DFT-r2SCAN gives Au2Mg4Ge [R-3m] a CIELAB lightness of 88, an a* (CIELAB colour) of -2, a CIELAB b* of -4 and a colour coordinate C* (CIELAB) of 4.

DFT-r2SCAN predicts that RuCoFeV [Pmmm] has an average interband ε₂ between 800 and 2500 nm of 38.

r2SCAN+rVV10 gives Pt2GeO6 [C2/m] an elastic modulus c44 of 77.6 GPa, an elastic modulus c55 of 106 GPa, an elastic modulus c66 of 90.6 GPa, an elastic modulus c15 of 91.1 GPa, an elastic modulus c25 of 40.5 GPa and an elastic modulus c35 of 94.2 GPa.

DFT-r2SCAN gives Al4Ga2La3 [C2/m] a plasma energy ħω_p of 3.41 eV, an RMS Fermi velocity of 4.72 ×10⁵ m/s, a ρλ of 20.8 ×10⁻¹⁶ Ω m², a minimum plasma frequency of 2.87 eV, a plasma frequency along the direction where it is highest of 3.66 eV and a figure of merit ρλ along the optimal transport axis of 18.3 ×10⁻¹⁶ Ω m².

DFT-r2SCAN gives Ti3Ge [Pmmn] an EFG V_zz (Ge) of 3.83 ×10²¹ V/m², a η of the EFG at Ge of 0.81, a size of the Ge NMR quadrupolar coupling C_Q of 18.2 MHz and a highest ν_NQR(Ge) of 2.86 MHz.

r2SCAN+rVV10 predicts that CaLaN [P3m1] has a worst-axis resistivity scaling figure of merit ρ_0 × λ of 39.1 ×10⁻¹⁶ Ω m².

DFT-r2SCAN gives LaHfTiIr2 [I-4m2] a Ti 3d orbital occupancy per atom of 2.8, a centroid of the occupied Ti 3d PDOS (E_F = 0) of -2.03 eV, an Ir 5d orbital occupancy per atom of 8.0 and a centroid of the occupied Ir 5d PDOS (E_F = 0) of -3.17 eV.

DFT-r2SCAN predicts that RhSrLiF6 [P312] has an electron eff. mass (ab plane) of 12 m_0 and an electron effective mass along the c axis of 7.7 m_0.

r2SCAN+rVV10 predicts that CuRb3Te2 [R-3c] has an energy separation ΔE to the next valence band of 0.00 eV.

DFT-r2SCAN gives NiCaSi3 [I4mm] a Ni 3d orbital occupancy per atom of 8.9, a centroid of the occupied Ni 3d PDOS (E_F = 0) of -2.81 eV, a Si 3p orbital occupancy per atom of 3.0 and a centroid of the occupied Si 3p PDOS (E_F = 0) of -4.05 eV.

DFT-r2SCAN gives GaPd6Mg5 [Immm] an EFG V_zz (Ga) of -0.80 ×10²¹ V/m², a η of the EFG at Ga of 0.86, a size of the Ga NMR quadrupolar coupling C_Q of 3.32 MHz and a highest ν_NQR(Ga) of 1.85 MHz.

DFT-r2SCAN predicts that SnZnAg6Ba2 [R-3m] has a Ba 5p orbital occupancy per atom of 6.0, a centroid of the occupied Ba 5p PDOS (E_F = 0) of -14.49 eV, an Ag 4d orbital occupancy per atom of 9.9, a centroid of the occupied Ag 4d PDOS (E_F = 0) of -4.95 eV, a Zn 3d orbital occupancy per atom of 10 and a centroid of the occupied Zn 3d PDOS (E_F = 0) of -7.64 eV.

r2SCAN+rVV10 gives RuI2Cl [Amm2] an interband imaginary permittivity ε″ at 3 eV of 5.8 and an interband imaginary permittivity ε″ at 5 eV of 3.0.

DFT-r2SCAN predicts that MoCaBa2O6 [C2/m] has an E above hull of 0.0 meV atom⁻¹, a cohesive energy of 5.83 eV per atom and a ρ of 5.70 g/cm^3.

r2SCAN+rVV10 predicts that In8Te12S3 [C2/c] has a m* of holes at 6° from the normal to (100) of 0.21 m_0, an effective mass of holes at 6° to the c-axis of 0.71 m_0 and an effective hole mass parallel to b of 13 m_0.

DFT-r2SCAN gives TiIrSn [F-43m] a titanium 3d density of states at the Fermi energy per eV per titanium atom of 1.11, an iridium 5d density of states at the Fermi energy per eV per iridium atom of 0.49, a tin 5s density of states at the Fermi energy per eV per tin atom of 0.023 and a tin 5p density of states at the Fermi energy per eV per tin atom of 0.79.